DFT results

rhombohedral Bi (space group R-3m), (11-20) surface, 13.7 Å film
functional: GGA-PBE
average nearest-neighbor distance: 3.062 Å
film thickness t from the outermost nuclear positions: 11.28 Å
shortest interatomic distance d_min: 3.054 Å

SnSi5C6 (space group Cm), neutral missing Si atom (site 1 of 5), 36-site supercell
functional: HSE06 hybrid DFT
calculated widest DOS gap near the Fermi level EF: 0.985 eV
calculated E_gap (HOMO-LUMO): 0.336 eV

ordered Sn2SbBr0.25Cl0.75 (space group R-3m)
functional: GGA-PBE
calculated density: 5.411 g/cm^3
average nearest-neighbor distance: 3.105 Å
lattice parameter a: 8.970 Å
c lattice constant: 21.45 Å
avg. distance from Cl to its 6 NNs: 3.216 Å
avg. distance from Br to its 6 NNs: 3.240 Å

m-hafnia (0 1 0) surface, d_slab = 5.2 Å
functional: GGA-PBE
remark: doubtful: the cell's symmetry or starting geometry may have kept it from a lower structure
calculated band-gap energy: 1.84 eV
expt.: bulk HfO2 (monoclinic, P21/c): band gap = 5.8 eV